First-principles data

(1 0 0) Zr5Ge3O16 surface (C2, No. 5) by r²SCAN => E_surf 1.49 J m-2
BaHgCd2GeS6 (Cc), (20-3) surface by r²SCAN (remark: perhaps lowered by a distortion) => E_surf 0.39 J m-2
(0 0 1) CsSc2ThTe2 surface (Amm2, No. 38) by r²SCAN => E_surf 0.15 J m-2
(2 2 1) Co2NiGe3 surface (Cmmm, No. 65) by r²SCAN => E_surf 1.47 J m-2
(11-20) Sr2Cu3NbO6 surface (P63/mcm, No. 193) by r²SCAN => E_surf 0.71 J m-2
(0 1 0) Cu2GeTeSe2 surface (Imm2, No. 44) by r²SCAN => E_surf 0.35 J m-2
(0 1 3) TaNiP surface (Pnma, No. 62), spin-paired calculation by GGA-PBEsol => E_surf 2.17 J m-2
(0 0 1) orthorhombic LaYO3 surface (Pnma, No. 62) by r²SCAN => E_surf 1.17 J m-2